Calculated properties

DFT-r2SCAN predicts that Pt substituting for Pd (next to 4 Cu, 4 Mg and 6 Pd) in Mg4Pd5Cu (space group P4/mmm) (1 in 20) has a lattice constant a of 3.165 Å, a lattice constant c of 15.10 Å, a mean distance from the doped site to its 14 nearest neighbours of 2.839 Å and a change in volume per atom of -0.011 %. DFT-r2SCAN predicts that the point defect $\mathrm{In_{Si}}$ in LuAuSi (space group #187) (1-in-8 replacement) has a lattice constant a of 4.315 Å, a lattice constant c of 7.238 Å, a mean distance from the doped site to its 3 nearest neighbours of 2.684 Å and a change in volume per atom of 2.405 %. DFT-r2SCAN predicts that the point defect $\mathrm{Se_{O}}$ in pyrite-type plumbic oxide (1-in-16 replacement) has a lattice constant a of 5.462 Å, a mean distance from the doped site to its 3 nearest neighbours of 2.609 Å and a change in volume per atom of 5.375 %. DFT-r2SCAN gives Cd substituting for Tl (10-fold site) in Sr5Tl3 (space group Fmmm) (1 in 12) a lattice constant a of 12.67 Å, a lattice constant b of 12.67 Å, a lattice constant c of 15.66 Å, a mean distance from the doped site to its 10 nearest neighbours of 3.795 Å and a change in volume per atom of -0.120 %. DFT-r2SCAN gives AlB2-type BaGa$_{2}$ a lattice constant a of 4.411 Å and a lattice constant c of 5.137 Å. In the lab, it shows a = 4.429, c = 5.076 Å (AlB2 type). DFT-r2SCAN gives V substituting for Hf in Hf2CSn (space group R-3m) (1 in 14) a lattice constant a of 3.331 Å, a lattice constant c of 21.59 Å, a mean distance from the doped site to its 3 nearest neighbours of 2.121 Å and a change in volume per atom of -1.395 %. DFT-r2SCAN predicts that the point defect $\mathrm{As_{S}}$ in Ag$_{2}$In$_{2}$STe$_{3}$ (space group #5) (1-in-4 replacement) has a lattice constant a of 14.02 Å, a lattice constant b of 6.361 Å, a lattice constant c of 6.309 Å, a mean distance from the doped site to its 4 nearest neighbours of 2.573 Å and a change in volume per atom of 0.415 %. DFT-r2SCAN predicts that the point defect $\mathrm{C_{N}}$ (site 2 of 7) in Sc$_{4}$Al$_{3}$N$_{7}$ (space group #160) (14.3% C doping) has a lattice constant a of 3.051 Å, a lattice constant c of 53.18 Å, a mean distance from the doped site to its 6 nearest neighbours of 2.299 Å and a change in volume per atom of 1.673 %. DFT-r2SCAN gives ZrTiSi$_{2}$Se$_{2}$ (space group #99) a lattice constant a of 3.520 Å and a lattice constant c of 8.676 Å. DFT-r2SCAN gives HfZrCoSi$_{2}$ (space group #119) a lattice constant a of 3.857 Å, a lattice constant c of 11.20 Å, a density of 7.667 g/cm³, a mean distance to the nearest neighbour of 2.526 Å and a mean distance from Hf to its 8 nearest neighbours of 2.634 Å. DFT-r2SCAN gives the point defect $\mathrm{Li_{Ag}}$ in Au$_{3}$Ag (space group #65) (1-in-8 replacement) a lattice constant a of 5.795 Å, a lattice constant b of 8.247 Å, a lattice constant c of 2.907 Å, a mean distance from the doped site to its 12 nearest neighbours of 2.877 Å and a change in volume per atom of -0.593 %. DFT-r2SCAN predicts that the point defect $\mathrm{Nb_{Ta}}$ in TaTcIrAl (space group #216) (25% Nb doping) has a lattice constant a of 6.199 Å, a mean distance from the doped site to its 8 nearest neighbours of 2.687 Å and a change in volume per atom of 0.079 %. DFT-r2SCAN gives Au substituting for Zr in Ruddlesden-Popper Ba2ZrO4 (space group I4/mmm) (1 in 5) a lattice constant a of 4.201 Å, a lattice constant c of 13.37 Å, a mean distance from the doped site to its 6 nearest neighbours of 2.109 Å and a change in volume per atom of -0.608 %. DFT-r2SCAN predicts that the point defect $\mathrm{Ti_{Zr}}$ in HfZrAg (space group #107) (1-in-9 replacement) has a lattice constant a of 3.221 Å, a lattice constant c of 11.95 Å, a mean distance from the doped site to its 12 nearest neighbours of 3.078 Å and a change in volume per atom of -1.022 %. DFT-r2SCAN predicts that Au substituting for Ag (next to 8 Ag and 4 Cu) in Ag4Cu (space group I4/mmm) (1 in 20) has a lattice constant a of 2.867 Å, a lattice constant c of 19.61 Å, a mean distance from the doped site to its 12 nearest neighbours of 2.822 Å and a change in volume per atom of 0.060 %. DFT-r2SCAN gives the point defect $\mathrm{Ga_{Si}}$ in β-distrontium silicate (space group #14) (1-in-4 replacement) a lattice constant a of 5.742 Å, a lattice constant b of 7.164 Å, a lattice constant c of 11.12 Å, a mean distance from the doped site to its 4 nearest neighbours of 1.841 Å and a change in volume per atom of 3.051 %. DFT-r2SCAN predicts that HgZn3STe3 (space group P3m1) has a lattice constant a of 4.270 Å and a lattice constant c of 14.12 Å. DFT-r2SCAN predicts that the point defect $\mathrm{B_{C}}$ in Hf$_{4}$SiC$_{2}$ (space group #11) (1-in-8 replacement) has a lattice constant a of 3.387 Å, a lattice constant b of 11.56 Å, a lattice constant c of 5.814 Å, a mean distance from the doped site to its 6 nearest neighbours of 2.350 Å and a change in volume per atom of 0.923 %. DFT-r2SCAN gives the point defect $\mathrm{As_{Al}}$ (next to 6 Al and 8 Ru) in Ru$_{2}$Al$_{3}$ (space group #139) (3.7% As doping) a lattice constant a of 3.074 Å, a lattice constant c of 14.31 Å, a mean distance from the doped site to its 14 nearest neighbours of 2.793 Å and a change in volume per atom of 0.012 %. DFT-r2SCAN predicts that the point defect $\mathrm{Ru_{Ir}}$ in MgTaIrZn (space group #216) (1-in-8 replacement) has a lattice constant a of 6.285 Å, a mean distance from the doped site to its 8 nearest neighbours of 2.721 Å and a change in volume per atom of -0.022 %. DFT-r2SCAN predicts that Ti$_{2}$Ni$_{3}$CuAl$_{2}$ (space group #156) has a lattice constant a of 4.020 Å and a lattice constant c of 7.579 Å. DFT-r2SCAN gives SbVO$_{4}$ (space group #109) a lattice constant a of 6.515 Å and a lattice constant c of 6.212 Å. DFT-r2SCAN gives Li substituting for Cu (next to 8 Cu and 4 Rh) in RhNiCu6 (space group P4/mmm) (1 in 24) a lattice constant a of 3.594 Å, a lattice constant c of 7.201 Å, a mean distance from the doped site to its 12 nearest neighbours of 2.574 Å and a change in volume per atom of -0.132 %. DFT-r2SCAN gives the point defect $\mathrm{S_{Se}}$ in antifluorite disodium selenide (space group #225) (1-in-8 replacement) a lattice constant a of 6.736 Å, a mean distance from the doped site to its 8 nearest neighbours of 2.867 Å and a change in volume per atom of -1.329 %.